Computed values

KLaGeO4 (Pnma) by r2SCAN+rVV10 => formation energy per atom -2.7 eV atom⁻¹
WCoSi (Ama2, #40) by r2SCAN => net spin moment 0.0 μB/atom
TaNi6Te2 (I4mm, #107) by r2SCAN => G 54 GPa, Young modulus 142 GPa
FeNiP6 (C2/m, #12) by the RPA on the rivals' mixture (on r2SCAN's orbitals) => energy above the mixture of competing phases (RPA) -15 meV/atom
CdFe16Ge7O32 (P-43m, #215) by r2SCAN+U => average volume per atom 11 A^3/atom
SrGa2Te4 (I422, #97) by r2SCAN => ε∞ (r2SCAN) 8.36
GdTa3O9 (P2_1/m, #11) by HSE06 => calculated minimum direct energy gap 5.05 eV
K3La2Cd4As3Se4 (01-14) (P-3m1, #164) by r2SCAN => IP 3.6 eV
TiSi2O6 (C2/c, #15), Ta replacing Ti (Ta_Ti) by r2SCAN, against HSE06's band edges => donor transition level below the conduction band minimum 1.29 eV, deepest defect level measured from the nearest band edge 1.29 eV
MnTi3O8 (P2/m, #10) by r2SCAN+U => G 122 GPa, Young modulus 313 GPa
Sr2FeTiO6 (P4/mmm, #123), species: O2, start: crystal by r2SCANh => relative mass loss Δm/m0 for the first O2 release step 1.4 %
Sc4SeS4 (31-2) (C2/m, #12) by r2SCAN (remark: on (31−2), N next to Sc, H to S) => r2SCAN NH3* dissociation barrier 1.64 eV, energy barrier for dissociating gaseous NH3 on the surface (r²SCAN) 0.56 eV, energy of dissociatively adsorbed NH3 with adjacent fragments, using the r²SCAN functional 0.52 eV, NH3 dissociation TS energy (r2SCAN) 0.56 eV
SrNi2Zn3 (P4/nmm, #129) by r2SCAN+rVV10 => G 16 GPa, Young modulus 42 GPa
RbHf2B6 (Pbcm, #57) by r2SCAN => net spin moment 0.0 μB/atom
Sr2RhH6 (Fm-3m, #225) by r2SCAN => net spin moment 0.0 μB/atom
Ba24Ir(BO3)8P7 (P-3m1, #164) by r2SCAN => mass density 4.87 g/cm³, energy relative to competing phases 18 meV/atom, cohesive energy per atom 5.53 eV atom⁻¹